DFT results

formula & space group & case & functional & result \\
\hline
La3O4Br & P4/mmm & - & r²SCAN+D4 & electron effective mass 0.53 m₀ \\
RhAl3 & Pm-3n & - & r2SCAN meta-GGA & electron-phonon coupling strength λ 0.139; 300 K electron mean free path 20.15 nm \\
chalcopyrite zinc tin diphosphide & - & +2.4% (100) biaxial strain & PET-OMat-S+D3(BJ) (machine-learned potential) & elastic strain energy 7.907 meV per atom; mean in-plane normal stress in the tension-positive convention 2.301 GPa \\
tetragonal Nb4Co3Ir & No. 139 & uniaxial [110] strain of -4.5% & r2SCAN meta-GGA & mean atomic volume 14.4 A^3/atom \\